{"compound": "Sc₃Te₂S", "space_group": "C2/m", "method": "r2SCAN+rVV10", "magnetic moment [μB/atom]": 0.00}
{"compound": "Sc₃RuSi₃", "space_group": "Pnma", "method": "r2SCAN meta-GGA", "magnetic moment [μB/atom]": 0.00}
{"compound": "GaAlS₃", "space_group": "Pnma", "method": "HSE06 hybrid DFT", "magnetic moment [μB/atom]": 0.00}
{"compound": "Ca₂LaAu₃", "space_group": "Cmmm", "method": "r2SCAN meta-GGA", "magnetic moment [μB/atom]": 0.00}
{"compound": "Na₂TlGdCl₆", "space_group": "R-3", "method": "r2SCAN meta-GGA", "remark": "the magnetic order is undecided", "magnetic moment [μB/atom]": 0.70}
{"compound": "tetragonal GeO₂", "method": "HSE06 hybrid DFT", "magnetic moment [μB/atom]": 0.00}
{"compound": "Pb₁₅Zr₁₆MoO₄₈", "space_group": "P1", "method": "r2SCAN meta-GGA", "remark": "the magnetic order is undecided", "magnetic moment [μB/atom]": 0.05}
{"compound": "MoPt", "space_group": "Pmma", "method": "r2SCAN+rVV10", "magnetic moment [μB/atom]": 0.00}
{"compound": "Cd3(PO4)2", "space_group": "P21/c", "method": "r2SCAN meta-GGA", "magnetic moment [μB/atom]": 0.00}
{"compound": "W₇Mo₂₄Pt", "space_group": "Fm-3m", "method": "DFT (PBEsol)", "magnetic moment [μB/atom]": 0.00}
{"compound": "Ta₃Ga₂N", "space_group": "P4₁32", "method": "r2SCAN+rVV10", "magnetic moment [μB/atom]": 0.00}
{"compound": "Ba2LaRuO6", "space_group": "C2/m", "method": "SCAN", "magnetic moment [μB/atom]": 0.00}
{"compound": "gamma-TiCu", "space_group": "P4/nmm", "method": "r2SCAN+rVV10", "magnetic moment [μB/atom]": 0.00}
{"compound": "InGa₂N₃", "space_group": "Cmc2₁", "method": "HSE06+D3", "magnetic moment [μB/atom]": 0.00}
{"compound": "MoGa₂", "space_group": "Cmcm", "method": "r2SCAN meta-GGA", "magnetic moment [μB/atom]": 0.00}
{"compound": "SrZnO₂", "space_group": "Pnma", "method": "r2SCAN meta-GGA", "magnetic moment [μB/atom]": 0.00}
{"compound": "AlTaO₃", "space_group": "C2/m", "method": "r2SCAN meta-GGA", "magnetic moment [μB/atom]": 0.00}
{"compound": "Y₆Sb₅Se", "space_group": "C2/m", "method": "r2SCAN meta-GGA", "magnetic moment [μB/atom]": 0.00}
{"compound": "Ni₂SbSe₂", "space_group": "P6₃/mmc", "method": "r2SCAN+rVV10", "magnetic moment [μB/atom]": 0.00}
{"compound": "Ca₃TeO₆", "space_group": "R-3", "method": "r2SCAN meta-GGA", "magnetic moment [μB/atom]": 0.00}
{"compound": "Nb₃Sb₂Te₅", "space_group": "I-43m", "method": "r2SCAN+rVV10", "magnetic moment [μB/atom]": 0.00}
{"compound": "CsTmHgS₃", "space_group": "Cmcm", "method": "r2SCAN+rVV10", "remark": "4f moments left out", "magnetic moment [μB/atom]": 0.00}
{"compound": "L12 MnPd3", "space_group": "Pm-3m", "method": "r2SCAN meta-GGA", "remark": "the magnetic order is undecided", "magnetic moment [μB/atom]": 0.00}
{"compound": "BiSb₃Te₃", "space_group": "R-3m", "method": "r2SCAN+rVV10", "magnetic moment [μB/atom]": 0.00}